DFT results

Task: estimate the r2SCAN result for a Zn atom (bonded to 5 O; 3.24 Å from the defect) at an O vacancy (charge +2; the missing O was bonded to 2 In and 2 Zn; nearest metals In at 2.1 Å, Zn at 2.6 Å, Zn at 2.6 Å, In at 2.7 Å and Zn at 3.2 Å) in indium zinc oxide (amorphous, 1 In per 3 Zn) (remark: not checked against measurements; a learned potential made the glass; includes a lasting rearrangement of the glass; without the cell's charged background, about 0.2 eV higher per unit of positive charge; with the core hole its sign may differ).
Answer: initial-state chemical shift of the Zn 1s binding energy from its mean in the defect-free film -0.45 eV and initial-state Zn 1s core-level binding energy shift relative to the same atom in the defect-free structure -0.23 eV

Task: estimate the r2SCAN result for a Zn atom (neighbours O at 1.89, 1.97 and 1.99 Å; H at 1.66 Å; nearest metal Zn at 2.84 Å; 1.66 Å from the defect) at an O vacancy holding one H (charge +1; as H on metal; the missing O was bonded to 2 In and 2 Zn; nearest metals Zn at 1.8 Å, Zn at 1.8 Å, In at 2.6 Å, In at 2.7 Å and Ga at 2.8 Å) in amorphous InGaZnO4 generated with a cooling rate of 270 K/ps (remark: not checked against measurements; a learned potential made the glass; without the cell's charged background, about 0.2 eV higher per unit of positive charge; with the core hole its sign may differ).
Answer: initial-state chemical shift of the Zn 1s binding energy from its mean in the defect-free film 0.17 eV and initial-state Zn 1s core-level binding energy shift relative to the same atom in the defect-free structure 0.70 eV

Q: What does r2SCAN give for a Zn atom (bonded to 4 O; 3.41 Å from the defect) at an O vacancy (charge +2; the missing O was bonded to 2 Ga and 2 Zn; nearest metals Ga at 2.1 Å, Zn at 2.4 Å, Zn at 2.8 Å, Ga at 3.0 Å and Zn at 3.4 Å) in gallium zinc oxide (amorphous, 1 Ga per 2 Zn) (remark: not checked against measurements; a learned potential made the glass; includes a lasting rearrangement of the glass; without the cell's charged background, about 0.2 eV higher per unit of positive charge; with the core hole its sign may differ)?
A: The initial-state chemical shift of the Zn 1s binding energy from its mean in the defect-free film is 0.50 eV and the initial-state Zn 1s core-level binding energy shift relative to the same atom in the defect-free structure is 0.46 eV.

Q: What does r2SCAN give for a Zn atom (neighbours O at 1.97, 1.97, 1.98 and 2.11 Å; nearest metal Zn at 2.79 Å; 2.51 Å from the defect) at an O vacancy (charge +2; the missing O was bonded to 1 In and 3 Zn; nearest metals Zn at 1.8 Å, Zn at 2.4 Å, Zn at 2.5 Å, Zn at 2.9 Å and In at 3.2 Å) in amorphous 5:1:6 indium-gallium-zinc oxide (remark: not checked against measurements; a learned potential made the glass; without the cell's charged background, about 0.2 eV higher per unit of positive charge; with the core hole its sign may differ)?
A: The initial-state chemical shift of the Zn 1s binding energy from its mean in the defect-free film is 0.14 eV and the initial-state Zn 1s core-level binding energy shift relative to the same atom in the defect-free structure is 0.50 eV.